Computed values

ωB97M-V//ωB97X-D3(BJ) predicts that the gas-phase protolysis Ru(Me-amd)2(CO)2 + HCOOH → Ru(Me-amd)(HCOO)(CO)2 + HMe-amd (HMe-amd: N,N'-dimethylacetamidine, Me-amd: N,N'-dimethylacetamidinate) has an Eckart tunneling coefficient of the highest-lying transition state at 100 °C of 1, an Eckart tunneling coefficient of the highest-lying transition state at 200 °C of 1, an Eckart tunneling coefficient of the highest-lying transition state at 300 °C of 1 and an Eckart tunneling coefficient of the highest-lying transition state at 400 °C of 1.
ωB97M-V//ωB97X-D3(BJ) predicts that the gas-phase ligand exchange SiH2I2 + SiH(CH3)3 → SiH3I + SiI(CH3)3 has an Eckart tunneling coefficient of the highest-lying transition state at 100 °C of 1, an Eckart tunneling coefficient of the highest-lying transition state at 200 °C of 1, an Eckart tunneling coefficient of the highest-lying transition state at 300 °C of 1 and an Eckart tunneling coefficient of the highest-lying transition state at 400 °C of 1.
ωB97M-V//ωB97X-D3(BJ) gives the gas-phase abstraction Rh(C2H4)2(acac) + F → Rh(CH3C(O)CHC(CH2)O)(C2H4)2 + HF (acac: acetylacetonate) an Eckart tunneling coefficient of the highest-lying transition state at 100 °C of 1, an Eckart tunneling coefficient of the highest-lying transition state at 200 °C of 1, an Eckart tunneling coefficient of the highest-lying transition state at 300 °C of 1 and an Eckart tunneling coefficient of the highest-lying transition state at 400 °C of 1.
ωB97M-V//ωB97X-D3(BJ) predicts that the gas-phase abstraction Cu(dmap)2 + OH → Cu(CH$_3$N(CH$_2$)CH$_2$CH(CH$_3$)O)(dmap) + H$_2$O (dmap: 1-dimethylamino-2-propoxide) (remark: spin-contaminated) has an Eckart tunneling coefficient of the highest-lying transition state at 100 °C of 1, an Eckart tunneling coefficient of the highest-lying transition state at 200 °C of 1, an Eckart tunneling coefficient of the highest-lying transition state at 300 °C of 1 and an Eckart tunneling coefficient of the highest-lying transition state at 400 °C of 1.